At the DFT-r2SCAN level, HfSnSi2O8 (#3) shows a mean bond length between the Sn site and its 6 nearest neighbours of 2.047 angstrom.
According to mBJ, MnO2 (manganese(IV) oxide) (#102) has a net magnetic moment μ of 0.00 μB/atom.
At the HSE03 level, ZrPtS4 (#10) (ε_[010] = -1.5%, uniaxial) (remark: doubtful: it includes the strain energy of another functional's geometry) shows an E_strain of 3.533 meV atom⁻¹.
At the DFT-PBE level, PtRu2GaAl2 (Cmmm) (at 7.5 GPa) shows a lattice parameter a of 4.194 angstrom, a lattice parameter b of 12.55 angstrom, a c of 3.070 angstrom, a crystal density of 10.71 g/cc, a mean nearest-neighbour (NN) spacing of 2.562 angstrom and a d_min(Ga–first shell) of 2.550 angstrom.